First-principles data

Calculations on a neutral vacancy on the Te sublattice (6-fold site) in a sheet of Sb2Te3 (antimony telluride) (in-plane biaxial strain ε = -2%, 45-atom cell, Sb-rich limit) with r2SCAN meta-GGA (remark: doubtful: it includes the strain energy of another functional's geometry) yield a defect formation energy of 1.6 eV.
Calculations on a neutral Ge vacancy (site 1 of 2) in 4H-Ge (P63/mmc) (32-atom cell, from the pure elements) with DFT (PBE) (remark: doubtful) yield a defect formation energy of 2.1 eV.
Calculations on a neutral Sr-on-La antisite in SrLaGaO4 (I4mm) (35-atom cell, from the pure elements) with DFT-LDA (remark: doubtful: it includes the strain energy of another functional's geometry) yield a defect formation energy of 3.5 eV.
Calculations on neutral Ta on the vanadium site in VTa2C3 (P-3m1) (24-atom supercell, referenced to the pure elements) with SevenNet-l3i5 (machine-learned potential) yield a defect formation energy of -0.3 eV.
With DFT-LDA, we obtain for a neutral vacancy on the O sublattice (next to 2 W) in WO3 (tungsten trioxide) (P4/nmm) (32-site supercell, μ_O at the O-rich limit) (remark: doubtful: it includes the strain energy of another functional's geometry) a defect formation energy of 4.1 eV.
With DFT (PBEsol), we obtain for neutral Ag on the Cu site in AlCuAg (P3m1) (27-atom supercell, referenced to the pure elements) a defect formation energy of 0.0 eV.
With PET-OMat-S (machine-learned potential), we obtain for a neutral vacancy on the Sc sublattice (site 1 of 3) in Sc3YO6 (R3) (40-atom supercell, referenced to the pure elements) a defect formation energy of 13.0 eV.
With r2SCAN meta-GGA, we obtain for a neutral vacancy on the Co sublattice in Co4NbTi (F-43m) (24-atom supercell, referenced to the pure elements) (remark: doubtful: it includes the strain energy of another functional's geometry) a defect formation energy of 1.8 eV.
With MACE-MPA-0+D3(BJ) (machine-learned potential), we obtain for a neutral Ge vacancy (4-fold site) in Ge5SiN8 (F-43m) (28-atom cell, from the pure elements) a defect formation energy of 6.7 eV.
With vdW-DF2, we obtain for a neutral N interstitial in ordered Sn0.5Ge1.5SiN4 (Pm) (28-atom supercell, referenced to the pure elements) (remark: doubtful: it includes the strain energy of another functional's geometry) a defect formation energy of 4.8 eV.
With DFT-LDA, we obtain for a neutral S vacancy (site 1 of 3) in Cd6S3Se2Te (Cm) (36-atom cell, from the pure elements) (remark: doubtful) a defect formation energy of 2.8 eV.
Calculations on a neutral vacancy on the Cu sublattice in cuprite (cuprous oxide) (24-site supercell, μ_O at the O-rich limit) with DFT (PBE) yield a defect formation energy of -0.1 eV.